Relaxed structures from a DFT study of interstitial H in amorphous In-W oxide (In:W = 5:1)

They can include metastable forms and reference structures, such as a clean host or a free molecule. Learned potentials proposed many of the starting structures, and made any amorphous part.

A periodic cell (HIn50O105W10, charge -1), relaxed in r2SCAN:
166
Lattice="13.115 0 0 0 13.115 0 0 0 13.115" pbc="T T T"
O 1.924 5.586 0.023
In 6.905 11.196 0.158
In 1.634 11.895 0.177
O 5.745 9.353 0.417
O 6.223 2.15 0.538
O 4.724 4.41 0.524
O 10.665 5.681 0.456
W 9.621 9.308 0.507
O 11.069 10.615 0.473
In 12.344 1.561 0.637
In 4.563 0.957 0.701
O 12.898 7.475 0.811
O 6.057 6.68 1.033
In 2.769 3.9 1.246
W 6.29 4.877 1.225
O 5.836 12.489 1.268
O 10.687 13.101 1.254
O 0.69 10.379 1.357
O 8.417 10.354 1.457
O 3.118 12.659 1.503
O 0.344 13.107 1.489
In 9.741 4.045 1.573
O 8.409 2.388 1.767
In 1.726 6.883 1.76
O 10.243 8.34 1.827
O 3.302 8.59 1.752
O 1.068 2.722 2.011
O 0.024 5.402 2.064
O 11.317 2.507 2.239
O 7.997 5.201 2.243
In 11.968 11.64 2.205
O 3.772 2.191 2.279
In 11.467 6.7 2.36
In 5.383 8.49 2.422
In 1.988 0.945 2.596
O 2.967 5.456 2.613
In 9.752 1.05 2.801
In 4.861 11.779 2.917
O 5.747 4.289 3.019
In 1.718 9.789 3.098
In 12.749 3.749 3.192
O 6.264 10.228 3.198
O 10.725 4.824 3.332
O 10.38 10.682 3.391
O 1.201 7.867 3.499
In 8.303 10.892 3.531
O 8.156 12.962 3.489
O 3.266 10.824 3.841
O 0.043 10.825 3.946
O 5.493 7.122 3.953
O 11.78 13.067 3.962
In 4.921 2.367 4.065
In 7.231 5.715 4.122
O 4.498 0.287 4.172
In 4.035 5.518 4.349
O 11.653 7.613 4.26
O 1.432 0.117 4.403
O 8.713 7.312 4.423
O 9.513 1.941 4.665
In 11.532 9.681 4.721
O 3.475 3.558 4.984
O 0.214 4.563 5.014
In 0.36 6.768 5.077
In 10.156 3.851 5.174
W 12.949 12.604 5.234
In 8.046 0.634 5.43
In 3.204 12.235 5.424
O 8.288 4.623 5.516
O 6.353 2.175 5.618
O 8.12 11.152 5.589
O 2.392 6.165 5.662
O 5.74 5.421 5.821
W 9.765 7.233 5.881
O 4.929 11.077 5.949
O 10.847 5.821 5.975
O 6.759 9.017 6.076
O 12.007 11.252 6.226
O 12.726 0.888 6.289
In 1.941 4.142 6.255
O 10.566 8.781 6.357
O 1.372 11.704 6.419
In 5.626 7.371 6.525
O 0.695 8.358 6.52
W 6.566 10.765 6.545
O 6.761 12.814 6.799
In 6.897 3.92 6.91
O 3.383 0.5 7.011
O 10.655 3.201 7.081
O 9.51 0.241 7.17
O 8.68 7.021 7.26
O 3.999 8.359 7.311
In 5.351 1.097 7.39
In 0.157 10.085 7.501
In 2.288 7.251 7.558
O 1.14 3.076 7.79
In 12.276 2.217 7.899
O 3.475 5.126 7.917
O 5.153 3.131 7.981
O 7.491 1.959 8.146
H 11.196 5.917 8.14
O 0.695 6.004 8.139
In 1.727 13.04 8.122
O 6.431 10.583 8.319
O 6.122 7.18 8.53
In 10.126 4.543 8.615
O 8.034 4.613 8.556
W 8.793 0.854 8.655
O 13.087 0.637 8.961
O 8.921 9.53 9.123
O 0.949 11.225 9.06
In 12.256 6.949 9.234
In 8.02 7.621 9.222
O 12.488 9.005 9.222
O 5.266 13.067 9.25
W 4.153 4.105 9.27
In 4.733 8.553 9.369
O 10.067 1.776 9.51
O 11.983 3.627 9.492
In 0.831 4.389 9.506
O 2.507 8.075 9.581
O 3.876 10.616 9.647
O 8.216 12.69 9.749
O 2.716 0.001 10.007
O 3.643 2.455 9.954
O 10.217 7.306 9.982
In 7.594 10.733 10.131
O 5.484 4.777 10.205
In 10.667 9.51 10.172
O 2.749 4.876 10.35
O 6.529 8.951 10.535
In 1.836 9.953 10.452
W 4.433 12.178 10.505
In 7.565 4.361 10.597
O 10.886 11.532 10.588
In 12.71 12.536 10.573
O 1.184 2.655 10.703
O 9.751 4.565 10.766
O 0.135 6.05 10.932
O 7.707 6.426 11.044
O 7.574 2.376 11.235
In 11.018 2.844 11.221
W 2.44 1.571 11.251
In 2.34 6.703 11.317
O 5.939 11.567 11.377
O 4.34 7.636 11.595
O 4.171 0.426 11.83
In 9.732 6.479 11.845
O 0.357 10.919 11.757
O 11.548 0.788 11.854
O 1.186 0.413 11.992
O 3.163 11.022 12.036
O 8.657 10.703 12.1
In 6.421 7.689 12.2
O 1.716 8.572 12.163
O 10.86 8.627 12.169
In 10.123 12.353 12.408
O 12.447 3.38 12.672
O 2.952 2.359 12.804
O 8.21 0.218 12.873
O 9.662 2.742 12.855
O 8.476 8.046 12.934
In 3.687 9.197 12.895
In 12.853 9.253 12.92
W 7.908 1.988 12.997
O 7.405 4.366 12.997
In 12.856 5.389 12.979

A periodic cell (HIn50O105W10, charge -1), relaxed in HSE06:
166
Lattice="13.115 0 0 0 13.115 0 0 0 13.115" pbc="T T T"
O 1.929 5.588 0.026
In 6.896 11.171 0.165
In 1.629 11.908 0.165
O 5.748 9.338 0.411
O 6.231 2.083 0.508
O 10.669 5.687 0.452
W 9.636 9.322 0.498
O 11.056 10.646 0.499
In 12.298 1.576 0.647
O 4.737 4.383 0.557
In 4.554 0.943 0.696
O 12.915 7.488 0.82
O 6.067 6.663 0.991
W 6.293 4.878 1.239
O 10.679 0.015 1.273
In 2.777 3.891 1.26
O 0.701 10.404 1.348
O 5.813 12.461 1.251
O 0.324 0.015 1.462
O 8.412 10.327 1.457
O 3.094 12.68 1.488
In 9.735 4.064 1.581
O 3.317 8.593 1.731
O 8.409 2.408 1.757
In 1.737 6.882 1.751
O 10.246 8.34 1.8
O 1.079 2.743 2.048
O 0.014 5.411 2.049
O 7.991 5.221 2.248
In 11.956 11.668 2.212
O 3.766 2.174 2.275
O 11.315 2.527 2.258
In 11.478 6.713 2.354
In 5.377 8.502 2.414
In 1.962 0.946 2.579
O 2.956 5.451 2.614
In 9.727 1.079 2.8
In 4.861 11.789 2.918
O 5.764 4.276 3.018
In 1.717 9.807 3.082
In 12.749 3.776 3.189
O 6.252 10.238 3.181
O 10.722 4.837 3.333
O 10.371 10.688 3.386
O 1.277 7.878 3.492
In 8.298 10.902 3.519
O 8.169 12.963 3.506
O 3.258 10.846 3.814
O 5.496 7.083 3.869
O 0.033 10.819 3.926
O 11.797 13.057 3.981
In 4.899 2.372 4.06
In 7.22 5.736 4.118
O 4.51 0.287 4.173
O 11.714 7.631 4.229
In 4.034 5.546 4.34
O 1.431 0.106 4.386
O 8.691 7.325 4.456
O 9.477 1.967 4.658
In 11.517 9.681 4.699
O 3.487 3.59 4.977
O 0.243 4.614 4.983
In 0.409 6.806 5.052
In 10.126 3.869 5.17
W 12.968 12.583 5.232
In 8.011 0.669 5.416
In 3.212 12.236 5.415
O 8.258 4.626 5.505
O 6.331 2.191 5.611
O 8.078 11.076 5.569
O 2.413 6.178 5.682
O 5.737 5.454 5.826
W 9.721 7.248 5.916
O 10.793 5.846 5.979
O 4.881 11.043 5.987
O 6.677 8.988 6.086
In 1.943 4.16 6.228
O 12.032 11.22 6.211
O 12.745 0.849 6.294
O 10.552 8.781 6.329
O 1.383 11.694 6.401
O 0.726 8.352 6.526
W 6.536 10.742 6.527
In 5.636 7.332 6.64
O 6.704 12.799 6.698
In 6.867 3.912 6.888
O 3.379 0.479 7.015
O 10.729 3.212 7.042
O 9.469 0.245 7.16
O 8.652 7.05 7.297
In 5.341 1.077 7.387
O 4.008 8.305 7.401
In 0.155 10.062 7.495
In 2.274 7.248 7.588
O 1.138 3.122 7.765
In 12.323 2.208 7.884
O 3.486 5.111 7.928
O 5.139 3.114 7.977
O 7.45 1.898 8.149
In 1.745 12.979 8.127
H 11.157 5.921 8.173
O 0.685 6.025 8.189
O 6.495 10.604 8.295
O 8.054 4.535 8.517
In 10.146 4.488 8.598
O 6.146 7.17 8.617
W 8.784 0.85 8.653
O 13.113 0.612 8.95
O 0.972 11.177 9.043
O 12.441 8.99 9.181
O 8.935 9.537 9.179
O 5.265 13.037 9.249
W 4.151 4.09 9.268
In 12.236 6.94 9.268
In 8.039 7.651 9.274
In 4.722 8.514 9.44
O 10.037 1.804 9.486
O 11.997 3.592 9.49
In 0.831 4.39 9.506
O 2.483 8.074 9.611
O 3.903 10.602 9.679
O 8.241 12.68 9.741
O 3.646 2.451 9.96
O 10.222 7.321 10.035
O 2.734 13.107 10.001
In 7.593 10.743 10.143
O 5.489 4.746 10.183
In 10.688 9.532 10.191
O 2.754 4.878 10.341
In 7.575 4.361 10.549
In 1.85 9.956 10.468
W 4.438 12.173 10.51
O 6.538 8.965 10.558
O 10.903 11.546 10.616
In 12.711 12.553 10.583
O 1.206 2.644 10.684
O 9.755 4.564 10.738
O 0.127 6.036 10.95
O 7.708 6.405 11.06
W 2.446 1.565 11.246
O 7.59 2.408 11.233
In 11.014 2.851 11.223
In 2.327 6.698 11.321
O 5.94 11.582 11.387
O 4.346 7.645 11.583
O 0.364 10.918 11.745
O 4.165 0.425 11.825
O 11.54 0.801 11.858
In 9.725 6.453 11.853
O 1.195 0.401 11.957
O 3.164 11.017 12.045
O 8.653 10.731 12.121
In 6.435 7.69 12.205
O 1.724 8.571 12.171
O 10.895 8.687 12.179
In 10.125 12.368 12.422
O 12.443 3.38 12.674
O 2.931 2.35 12.796
O 8.25 0.266 12.855
O 9.668 2.781 12.861
O 8.512 8.068 12.89
In 3.692 9.194 12.888
In 12.873 9.265 12.935
W 7.914 2.018 12.988
O 7.392 4.325 13.033
In 12.864 5.381 12.987

A periodic cell (HIn50O105W10, charge -1), relaxed in r2SCAN:
166
Lattice="13.115 0 0 0 13.115 0 0 0 13.115" pbc="T T T"
O 1.936 5.575 0.098
O 8.189 8.056 0.1
In 6.901 11.18 0.192
In 1.63 11.867 0.209
O 11.056 10.482 0.323
O 5.704 9.356 0.445
O 4.708 4.382 0.516
O 10.665 5.61 0.472
W 9.531 9.172 0.48
In 12.332 1.531 0.63
O 6.277 2.205 0.589
In 4.614 0.994 0.674
O 12.849 7.476 0.748
O 5.993 6.64 1.058
W 6.281 4.85 1.205
O 10.695 13.046 1.222
In 2.784 3.936 1.289
O 5.852 12.519 1.276
O 0.598 10.354 1.376
O 8.458 10.423 1.455
O 3.141 12.66 1.498
O 0.361 13.111 1.506
In 9.741 4.027 1.61
O 8.456 2.348 1.784
In 1.678 6.951 1.762
O 3.275 8.636 1.825
O 10.197 8.348 1.9
O 1.079 2.781 2.032
O 13.112 5.445 2.12
In 11.957 11.555 2.091
O 11.335 2.521 2.23
O 3.791 2.198 2.261
O 7.97 5.134 2.252
In 11.429 6.72 2.354
In 2.01 0.99 2.519
In 5.379 8.497 2.451
O 2.918 5.522 2.65
In 9.815 1.033 2.815
In 4.813 11.808 2.894
O 5.708 4.281 3.036
In 1.683 9.827 3.104
In 12.743 3.767 3.223
O 6.223 10.27 3.198
O 10.723 4.822 3.416
O 10.411 10.729 3.36
O 1.046 7.931 3.488
In 8.301 10.931 3.478
O 8.191 12.997 3.513
O 11.817 0.046 3.806
O 3.216 10.873 3.888
O 5.492 7.107 3.963
In 4.913 2.381 4.063
In 7.197 5.657 4.127
O 0.023 10.88 4.066
O 4.503 0.298 4.194
O 1.456 0.274 4.383
In 4.027 5.521 4.355
O 8.748 7.196 4.383
O 11.566 7.517 4.364
In 11.511 9.624 4.635
O 9.568 1.958 4.698
O 3.434 3.559 4.954
O 0.156 4.58 5.07
In 0.344 6.78 5.1
W 12.973 12.76 5.096
In 10.178 3.884 5.249
In 8.019 0.745 5.405
In 3.184 12.265 5.447
O 8.295 4.633 5.548
O 8.11 11.085 5.543
O 6.335 2.2 5.623
O 2.361 6.183 5.698
O 5.728 5.398 5.841
W 9.652 7.283 5.928
O 6.566 9.05 5.968
O 4.885 11.199 6.147
O 11.696 11.469 6.091
O 12.591 0.967 6.196
O 10.363 8.907 6.25
In 1.938 4.129 6.261
O 1.184 11.787 6.38
O 10.703 5.914 6.477
In 5.586 7.35 6.544
O 0.623 8.418 6.538
W 6.575 10.769 6.526
H 10.906 11.896 6.497
O 6.845 12.847 6.795
O 3.342 0.52 7.022
In 6.942 3.932 6.967
O 8.367 7.258 7.138
O 9.681 0.022 7.153
O 10.626 3.263 7.159
O 3.959 8.357 7.333
In 5.357 1.054 7.386
In 13.074 10.19 7.47
In 2.215 7.322 7.551
O 1.072 3.093 7.777
In 12.234 2.223 7.94
O 3.443 4.934 7.88
O 7.776 1.972 8.019
O 5.311 3.064 8.074
O 0.613 6.066 8.197
In 1.738 12.982 8.166
O 6.701 10.52 8.281
W 8.935 0.74 8.59
In 10.194 4.749 8.608
O 8.055 4.79 8.577
O 5.989 7.089 8.563
O 13.065 0.589 8.909
O 1.014 11.153 9.038
In 7.899 7.522 9.21
O 5.232 12.991 9.218
W 4.191 4.054 9.294
In 4.656 8.493 9.417
O 9.078 9.236 9.416
In 11.018 9.871 9.362
O 10.243 1.584 9.475
O 11.969 3.723 9.482
In 0.868 4.375 9.509
O 10.509 6.667 9.539
In 12.533 7.108 9.519
O 2.457 8.001 9.62
O 3.896 10.555 9.681
O 8.217 12.633 9.67
O 3.683 2.424 9.944
O 2.706 13.088 10.05
O 5.517 4.768 10.233
In 7.717 10.625 10.175
O 2.81 4.871 10.35
O 6.515 8.898 10.497
O 12.712 8.908 10.46
In 1.745 9.888 10.506
O 10.87 11.61 10.489
W 4.448 12.116 10.526
O 1.218 2.607 10.637
In 7.575 4.347 10.61
In 12.723 12.586 10.607
O 9.713 4.431 10.79
O 0.261 5.909 11.034
O 7.838 6.464 11.068
O 7.572 2.35 11.25
In 11.033 2.799 11.194
W 2.459 1.541 11.275
In 2.381 6.657 11.403
O 5.965 11.529 11.368
O 4.346 7.618 11.616
In 9.873 6.363 11.702
O 4.207 0.423 11.822
O 0.378 11.034 11.823
O 11.544 0.768 11.87
O 3.173 11.029 12.048
O 1.197 0.466 12.068
O 8.618 10.659 12.119
In 6.394 7.666 12.203
O 10.556 8.311 12.21
O 1.777 8.549 12.262
In 10.127 12.252 12.389
O 12.468 3.332 12.649
In 12.725 9.181 12.683
O 2.984 2.378 12.798
O 8.223 0.185 12.862
O 9.679 2.694 12.859
In 3.682 9.21 12.935
W 7.949 1.95 12.998
O 7.394 4.426 12.954
In 12.867 5.325 13.05

A periodic cell (HIn50O105W10, charge -1), relaxed in HSE06:
166
Lattice="13.115 0 0 0 13.115 0 0 0 13.115" pbc="T T T"
O 1.945 5.579 0.094
O 8.168 8.103 0.088
In 6.875 11.157 0.197
In 1.612 11.883 0.189
O 11.038 10.49 0.328
O 5.682 9.349 0.44
O 4.718 4.356 0.543
O 10.669 5.62 0.472
W 9.518 9.185 0.483
O 6.282 2.146 0.579
In 4.602 0.98 0.664
In 12.279 1.551 0.657
O 12.854 7.495 0.75
O 5.989 6.629 1.01
W 6.276 4.86 1.218
In 2.785 3.937 1.298
O 5.819 12.495 1.261
O 10.677 13.06 1.253
O 0.585 10.383 1.357
O 0.336 0.02 1.476
O 8.442 10.43 1.456
O 3.109 12.677 1.478
In 9.73 4.05 1.625
In 1.688 6.953 1.748
O 8.457 2.373 1.794
O 3.271 8.641 1.797
O 10.163 8.342 1.887
O 1.086 2.804 2.067
O 13.102 5.461 2.103
In 11.946 11.577 2.097
O 3.77 2.183 2.242
O 11.327 2.533 2.265
O 7.957 5.165 2.259
In 11.429 6.737 2.335
In 5.352 8.515 2.449
In 1.977 0.992 2.502
O 2.913 5.526 2.644
In 9.794 1.054 2.837
In 4.789 11.817 2.885
O 5.714 4.278 3.028
In 1.661 9.841 3.079
In 12.74 3.798 3.219
O 6.195 10.283 3.179
O 10.389 10.746 3.34
O 10.719 4.826 3.425
O 1.119 7.932 3.48
In 8.281 10.969 3.464
O 8.174 13.023 3.54
O 11.821 0.046 3.832
O 5.485 7.081 3.895
O 3.194 10.878 3.852
In 4.844 2.392 4.043
O 0.001 10.874 4.03
In 7.183 5.666 4.132
O 4.477 0.296 4.184
In 4.017 5.555 4.347
O 11.606 7.555 4.312
O 1.446 0.257 4.36
O 8.721 7.197 4.452
In 11.474 9.641 4.608
O 9.551 1.953 4.729
O 3.412 3.603 4.925
O 0.197 4.636 5.031
In 0.367 6.811 5.065
W 12.982 12.748 5.098
In 10.154 3.888 5.255
In 7.898 0.869 5.366
In 3.184 12.239 5.434
O 8.257 4.582 5.523
O 8.07 10.978 5.515
O 6.236 2.229 5.602
O 2.375 6.21 5.737
O 5.731 5.418 5.845
W 9.639 7.301 5.973
O 6.504 8.996 6.007
O 11.729 11.438 6.08
O 12.623 0.936 6.213
In 1.935 4.16 6.243
O 10.39 8.903 6.247
O 4.845 11.134 6.152
O 10.688 5.929 6.438
O 1.192 11.768 6.353
O 0.616 8.431 6.518
W 6.548 10.73 6.5
H 10.967 11.867 6.55
In 5.576 7.305 6.636
O 6.769 12.812 6.649
O 3.33 0.478 7.02
In 6.932 3.895 6.957
O 10.743 3.318 7.135
O 8.405 7.257 7.223
In 5.329 0.998 7.377
O 3.959 8.312 7.4
O 9.9 12.856 7.368
In 13.05 10.174 7.461
In 2.168 7.389 7.558
O 8.008 1.82 7.691
O 1.07 3.151 7.764
O 3.542 4.783 7.831
In 12.286 2.224 7.95
O 5.433 2.96 8.16
O 0.628 6.103 8.242
O 6.755 10.547 8.245
In 1.75 12.909 8.169
W 9.05 0.664 8.574
O 8.095 4.635 8.562
In 10.213 4.718 8.629
O 6.013 7.104 8.633
O 13.107 0.577 8.922
O 1.071 11.079 8.983
O 5.222 12.955 9.215
W 4.224 4.001 9.294
In 7.896 7.631 9.26
In 11.029 9.931 9.376
O 10.264 1.609 9.478
O 11.989 3.707 9.507
In 0.878 4.388 9.51
O 10.537 6.64 9.55
In 4.64 8.481 9.461
O 9.093 9.303 9.461
In 12.534 7.113 9.564
O 2.436 8.01 9.639
O 3.922 10.542 9.707
O 8.173 12.697 9.674
O 3.687 2.397 9.944
O 2.712 13.075 10.047
O 5.54 4.74 10.213
In 7.706 10.685 10.18
O 2.85 4.892 10.289
O 6.519 8.942 10.514
O 12.683 8.912 10.49
In 1.718 9.881 10.517
O 10.859 11.658 10.513
W 4.434 12.11 10.526
O 1.254 2.625 10.634
In 7.59 4.359 10.596
In 12.697 12.639 10.639
O 9.72 4.446 10.804
O 0.281 5.9 11.049
O 7.848 6.479 11.061
In 11.03 2.821 11.219
W 2.46 1.537 11.274
O 7.594 2.381 11.261
In 2.386 6.651 11.397
O 5.946 11.554 11.385
O 4.347 7.631 11.601
In 9.877 6.369 11.703
O 4.186 0.423 11.819
O 0.363 11.051 11.802
O 11.522 0.79 11.902
O 1.19 0.465 12.032
O 3.152 11.025 12.046
O 8.598 10.698 12.128
In 6.39 7.681 12.199
O 10.532 8.315 12.228
O 1.775 8.545 12.258
In 10.109 12.27 12.418
O 12.466 3.338 12.671
In 12.72 9.199 12.695
O 2.965 2.37 12.79
O 8.25 0.235 12.862
O 9.685 2.731 12.884
In 3.669 9.214 12.923
W 7.952 1.984 13.001
O 7.384 4.392 12.987
In 12.876 5.325 13.056

A periodic cell (HIn50O105W10, charge -1), relaxed in r2SCAN:
166
Lattice="13.115 0 0 0 13.115 0 0 0 13.115" pbc="T T T"
In 1.535 11.871 0.109
O 5.964 1.924 0.176
O 1.845 5.479 0.23
In 6.844 11.151 0.209
O 10.566 5.683 0.311
O 11.053 10.492 0.312
W 9.514 9.268 0.413
O 5.773 9.289 0.485
In 12.056 1.531 0.684
O 4.691 4.326 0.696
In 4.403 0.798 0.864
O 12.911 7.422 0.894
O 6.123 6.599 1.141
In 9.641 3.952 1.155
O 10.512 12.987 1.216
W 6.288 4.811 1.265
O 0.16 0.01 1.429
In 2.677 3.859 1.413
O 0.603 10.382 1.355
O 5.699 12.347 1.371
O 8.467 10.37 1.455
O 2.866 12.64 1.505
O 8.08 2.272 1.576
In 1.837 6.971 1.741
O 10.2 8.348 1.76
O 3.309 8.628 1.767
In 11.94 11.593 2.146
O 10.881 2.56 2.173
O 0.882 2.76 2.218
O 8.09 4.97 2.201
O 12.597 5.192 2.173
O 3.66 2.156 2.378
In 11.423 6.828 2.375
In 5.382 8.423 2.451
In 1.788 0.943 2.557
In 9.338 0.928 2.56
O 2.883 5.465 2.741
In 1.808 9.928 3.046
O 5.823 4.213 3.089
O 6.455 10.015 3.289
In 5.292 11.706 3.276
O 1.227 7.992 3.424
O 10.522 10.745 3.407
In 12.553 3.62 3.497
O 7.917 12.739 3.495
In 8.469 10.571 3.669
O 3.428 10.815 3.861
O 0.112 10.822 4.019
O 11.846 13.101 3.961
O 5.432 7.161 4.076
O 4.564 0.28 4.173
In 4.87 2.328 4.152
In 7.544 5.189 4.196
O 9.607 6.062 4.209
O 11.768 7.547 4.338
O 1.475 0.092 4.408
In 4.138 5.496 4.366
O 9.645 1.474 4.647
O 9.243 8.715 4.639
H 10.425 0.923 4.845
In 11.547 9.655 4.805
In 0.635 6.824 4.991
O 3.568 3.601 5.111
O 0.423 4.746 5.066
W 12.984 12.59 5.23
In 10.461 3.645 5.269
In 3.216 12.258 5.388
In 7.938 0.437 5.471
O 8.426 3.881 5.491
W 9.832 7.28 5.599
O 6.331 1.994 5.689
O 2.608 6.266 5.718
O 8.192 11.257 5.701
O 6.048 5.32 5.762
O 5.153 11.291 5.803
O 6.77 9.122 6.063
O 12.01 11.274 6.244
O 12.782 0.879 6.304
In 5.715 7.355 6.326
In 2.016 4.247 6.369
O 1.423 11.698 6.445
O 8.389 7.007 6.613
O 10.949 8.544 6.575
W 6.646 10.804 6.62
O 10.879 5.953 6.72
O 0.69 8.293 6.65
O 3.43 0.457 7.021
In 6.978 3.79 6.994
O 9.531 0.22 7.139
O 4.057 8.408 7.143
O 10.621 3.073 7.239
O 6.896 12.812 7.157
In 5.358 1.084 7.51
In 0.229 10.162 7.489
In 2.416 7.236 7.649
In 12.374 2.241 7.942
O 1.173 3.173 7.895
O 3.515 5.14 7.948
In 12.103 7.248 7.965
O 5.17 3.131 8.056
O 0.697 6.043 8.124
O 7.57 2.02 8.246
In 1.771 13.032 8.157
O 6.16 7.275 8.373
O 6.34 10.469 8.379
In 10.222 4.69 8.537
O 8.066 4.869 8.505
W 8.751 0.713 8.64
In 8.137 7.189 8.853
O 13.11 0.625 8.973
In 4.829 8.784 9.086
O 12.443 9.003 9.066
O 0.982 11.226 9.105
W 4.161 4.129 9.348
O 8.828 9.153 9.315
O 5.309 0.084 9.402
O 10.347 6.762 9.352
O 11.931 3.691 9.483
O 10.053 1.501 9.569
In 0.725 4.559 9.623
O 2.73 8.108 9.631
O 3.838 10.781 9.582
O 8.214 12.462 9.674
O 2.732 0.109 10.004
In 10.702 9.472 10.044
O 3.682 2.52 10.126
O 5.514 4.843 10.227
In 7.511 10.524 10.19
O 2.762 4.924 10.353
In 1.891 9.924 10.471
O 10.853 11.47 10.489
In 12.684 12.483 10.545
In 7.58 4.358 10.562
W 4.416 12.246 10.572
O 1.149 2.721 10.727
O 9.705 4.448 10.729
O 6.128 9.018 10.699
O 7.809 6.46 10.946
O 7.451 2.338 11.063
In 10.955 2.73 11.131
O 0.232 5.966 11.151
W 2.364 1.611 11.312
O 5.901 11.591 11.443
In 9.903 6.446 11.541
In 2.31 6.647 11.459
O 0.31 10.83 11.72
O 11.483 0.684 11.85
O 1.107 0.374 11.913
O 4.021 0.38 11.949
O 10.75 8.441 11.954
O 3.136 10.967 12.027
O 4.261 7.315 12.074
In 6.367 7.562 12.139
O 8.611 10.608 12.083
O 1.708 8.547 12.206
In 10.045 12.276 12.302
O 8.062 0.079 12.738
O 9.502 2.529 12.697
O 12.242 3.295 12.702
W 7.681 1.844 12.804
O 2.764 2.328 12.928
O 8.341 8.038 12.949
In 3.755 9.172 12.886
In 12.82 9.158 12.897
O 7.301 4.273 12.952
In 12.793 5.277 13.082

A periodic cell (HIn50O105W10, charge -1), relaxed in HSE06:
166
Lattice="13.115 0 0 0 13.115 0 0 0 13.115" pbc="T T T"
O 10.624 5.732 0.023
In 1.534 11.886 0.114
In 6.86 11.146 0.207
O 1.798 5.462 0.289
W 9.537 9.241 0.401
O 11.061 10.461 0.351
O 5.79 9.28 0.486
In 11.955 1.494 0.688
In 4.426 0.835 0.834
O 4.761 4.321 0.793
O 12.968 7.381 0.97
In 9.969 4.091 1.166
O 6.235 6.577 1.16
O 10.466 12.946 1.218
W 6.386 4.791 1.276
O 5.683 12.348 1.327
O 0.125 0.043 1.445
In 2.729 3.87 1.427
O 8.467 10.301 1.448
O 0.601 10.404 1.366
O 2.844 12.73 1.466
O 7.84 2.132 1.564
In 1.965 7.01 1.721
O 10.192 8.264 1.713
O 3.342 8.658 1.754
O 11.928 5.008 2.106
O 10.793 2.44 2.2
O 8.216 4.849 2.157
In 11.921 11.609 2.167
O 0.931 2.856 2.302
O 3.694 2.148 2.382
In 9.228 0.926 2.496
In 1.757 0.987 2.537
In 11.548 6.95 2.484
In 5.399 8.43 2.45
O 2.935 5.485 2.734
O 5.929 4.212 3.118
In 1.776 9.949 3.068
In 5.279 11.727 3.224
O 6.433 10.038 3.278
O 1.259 7.99 3.397
O 10.495 10.768 3.405
In 12.552 3.636 3.548
O 7.87 12.718 3.467
In 8.447 10.569 3.67
O 3.394 10.895 3.789
O 0.084 10.816 4.037
O 11.851 13.085 4.008
O 5.311 7.242 4.106
O 4.654 0.268 4.234
In 4.894 2.331 4.15
In 7.666 5.083 4.17
O 9.57 6.129 4.266
O 1.474 0.108 4.387
In 4.179 5.506 4.362
O 11.825 7.606 4.402
O 9.62 1.345 4.634
H 10.386 0.749 4.731
O 9.328 8.769 4.714
In 11.468 9.723 4.863
O 0.48 4.854 4.953
In 0.709 6.922 5.043
O 3.598 3.625 5.095
W 13.011 12.601 5.25
In 10.471 3.36 5.263
In 3.222 12.283 5.372
In 7.872 0.393 5.452
O 8.487 3.8 5.502
O 6.332 2.018 5.69
O 6.15 5.357 5.713
O 2.641 6.269 5.747
W 9.864 7.288 5.66
O 8.082 11.265 5.665
O 5 11.149 5.899
O 6.766 9.118 6.058
O 12.814 0.878 6.318
In 2.013 4.269 6.313
In 5.71 7.363 6.315
O 12.031 11.298 6.277
O 1.435 11.702 6.431
O 11 8.572 6.621
W 6.558 10.785 6.621
O 8.435 7.067 6.666
O 0.756 8.319 6.694
O 10.907 6.005 6.75
O 3.411 0.47 7.017
In 6.983 3.785 6.968
O 6.755 12.775 7.071
O 9.454 0.195 7.16
O 4.056 8.38 7.177
O 10.673 3.048 7.266
In 5.327 1.099 7.515
In 0.23 10.165 7.497
In 2.436 7.22 7.696
O 1.148 3.242 7.845
In 12.411 2.231 7.995
O 5.172 3.136 8.049
O 3.505 5.118 7.957
In 12.111 7.276 8.004
O 7.556 1.983 8.234
O 0.697 6.085 8.16
In 1.795 12.982 8.168
O 6.162 7.285 8.358
O 6.347 10.442 8.385
In 10.226 4.676 8.509
O 8.066 4.86 8.457
W 8.753 0.721 8.672
In 8.123 7.199 8.845
O 0.027 0.597 8.976
In 4.835 8.782 9.089
O 12.43 9.03 9.082
O 1.006 11.196 9.105
W 4.158 4.117 9.345
O 10.338 6.756 9.323
O 5.287 0.083 9.412
O 8.833 9.14 9.383
O 11.948 3.685 9.513
O 10.076 1.485 9.572
In 0.734 4.568 9.614
O 3.838 10.79 9.604
O 8.189 12.453 9.65
O 2.751 8.115 9.674
O 2.727 0.114 10.007
O 3.673 2.519 10.117
In 10.708 9.525 10.057
O 5.512 4.822 10.205
In 7.5 10.514 10.203
O 2.778 4.928 10.354
In 7.58 4.344 10.511
In 1.889 9.921 10.496
O 10.865 11.505 10.514
O 9.685 4.433 10.633
W 4.412 12.247 10.58
In 12.687 12.51 10.575
O 1.162 2.717 10.716
O 6.106 9.011 10.714
O 7.78 6.446 10.908
O 7.582 2.353 11.028
O 0.292 5.966 11.15
In 10.89 2.767 11.165
W 2.36 1.611 11.312
In 9.878 6.482 11.418
O 5.888 11.592 11.449
In 2.327 6.645 11.466
O 0.315 10.836 11.735
O 1.101 0.385 11.916
O 3.97 0.354 11.95
O 11.446 0.707 11.857
O 10.788 8.487 11.938
O 3.126 10.947 12.043
O 4.261 7.295 12.137
In 6.376 7.55 12.142
O 8.61 10.627 12.094
O 1.699 8.531 12.236
In 10.025 12.282 12.308
O 8.088 0.114 12.702
W 7.667 1.869 12.798
O 9.479 2.622 12.81
O 12.168 3.307 12.773
O 2.762 2.35 12.909
O 7.259 4.247 12.915
O 8.369 8.057 12.864
In 12.832 9.15 12.929
In 3.784 9.177 12.876
O 5.899 1.897 13.02
In 12.765 5.311 13.041
